Calculated properties

Q: What does ωB97M-V/SMD//B3LYP-D4 give for the aqueous oxidation of the Si-Si bond of SiH3-SiH3 (a cluster model of silicon) by H2O2 with H3O⁺ (3 additional explicit water molecules, 1 M preassociated etchant, single-step oxidation) (remark: this method missed its lab check)?
A: The electronic energy of the entrance-channel complex relative to the separated-reactant asymptote is -15.9 kJ/mol, the electronic energy of the transition state relative to the separated reactants (2 Si-O bonds form, Si-Si breaks, O-O breaks and 3 H transfers) is 98.7 kJ/mol and the product complex (PC) electronic energy relative to infinitely separated reactants is -536.7 kJ/mol.